WC run on Zr4Al2CN [No. 164] finished: density of states within about 0.4 eV of the Fermi energy = 0.380 states/eV per atom
PBEsol run on SrTl [No. 123], Ba incorporated on the Sr sublattice (Ba_Sr), (001)-oriented, in-plane biaxial strain of +2.4%, 1 of 16 sites doped finished: density of states within about 0.4 eV of the Fermi energy = 0.589 states/eV per atom
LDA run on Au2Ag [P-3m1] (remark: doubtful) finished: density of states within about 0.4 eV of the Fermi energy = 0.329 states/eV per atom
PBE run on BaPd2As2 [No. 10], neutral As vacancy defect (Vac_As), 30 atoms per supercell finished: density of states within about 0.4 eV of the Fermi energy = 0.461 states/eV per atom
rSCAN run on Ti3NbAl2C2 [No. 156] finished: density of states within about 0.4 eV of the Fermi energy = 0.354 states/eV per atom
AM05 run on TiTaAl4 [No. 38], Cd incorporated on the Al sublattice (Cd_Al) (site 2 of 4), substituted fraction x = 1/24 finished: density of states within about 0.4 eV of the Fermi energy = 0.434 states/eV per atom
PBEsol run on fcc Au, substitutional Co (Co_Au), x_Co = 12.5% finished: density of states within about 0.4 eV of the Fermi energy = 0.722 states/eV per atom, spin polarisation of the electronic states near the Fermi level = -54.42 %, total magnetization of the cell = 1.647 μ_B, maximum spin magnetic moment on a single atom = 1.771 μ_B
r2SCAN run on HfTa2Nb2C5 [No. 8] finished: density of states within about 0.4 eV of the Fermi energy = 0.282 states/eV per atom
PBE+D3(BJ) run on ordered SnS0.5SeTe0.5 [No. 156], As incorporated on the Te sublattice (As_Te), ε_biaxial = -1%, strain plane (0001) in the ordered-cell basis, doping level 1/4 finished: density of states within about 0.4 eV of the Fermi energy = 0.254 states/eV per atom
TPSS run on Ir3Ge7-type Mo3Sb7, Ge incorporated on the Sb sublattice (Ge_Sb) (7-fold site), substituted fraction x = 1/28 (remark: doubtful) finished: density of states within about 0.4 eV of the Fermi energy = 0.723 states/eV per atom
r2SCAN+D3(BJ) run on HfZrMo2S8 [Pm] (remark: doubtful) finished: density of states within about 0.4 eV of the Fermi energy = 0.150 states/eV per atom
optB88-vdW run on Si4CGe3 [Amm2] finished: density of states within about 0.4 eV of the Fermi energy = 0.139 states/eV per atom